- MnTi5Se10 (P-1): r2SCAN ⟨q_Bader⟩(Mn) 1.16 e, ⟨q_Bader⟩(Ti) 1.68 e, ⟨q_Bader⟩(Se) -0.95 e
- Co1 Fr1 O4 P1 (Pna21, no. 33): r2SCAN+U ⟨q_Bader⟩(Fr) 0.91 e, ⟨q_Bader⟩(Co) 1.43 e, ⟨q_Bader⟩(P) 3.88 e, ⟨q_Bader⟩(O) -1.56 e
- Ag1 Au1 Sr1 (Pnma, no. 62): r2SCAN ⟨q_Bader⟩(Sr) 1.41 e, ⟨q_Bader⟩(Ag) -0.39 e, ⟨q_Bader⟩(Au) -1.02 e
- Li5 N4 Re1 (Pmmn, no. 59): r2SCAN ⟨q_Bader⟩(Li) 0.88 e, ⟨q_Bader⟩(Re) 2.18 e, ⟨q_Bader⟩(N) -1.64 e
- Mg2 Pd3 Sn1 (Cmmm, no. 65): r2SCAN ⟨q_Bader⟩(Mg) 1.60 e, ⟨q_Bader⟩(Pd) -1.20 e, ⟨q_Bader⟩(Sn) 0.41 e
- Fe1 Ni1 Sb2 Zr2 (R3m, no. 160): r2SCAN ⟨q_Bader⟩(Zr) 1.48 e, ⟨q_Bader⟩(Fe) -0.82 e, ⟨q_Bader⟩(Ni) -0.87 e, ⟨q_Bader⟩(Sb) -0.64 e
- Ba3SrAu2 (C2/m): r2SCAN+rVV10 ⟨q_Bader⟩(Ba) 0.87 e, ⟨q_Bader⟩(Sr) 0.88 e, ⟨q_Bader⟩(Au) -1.75 e
- Ag4 Au5 Pd4 (I4/m, no. 87): r2SCAN ⟨q_Bader⟩(Pd) -0.04 e, ⟨q_Bader⟩(Ag) 0.23 e, ⟨q_Bader⟩(Au) -0.15 e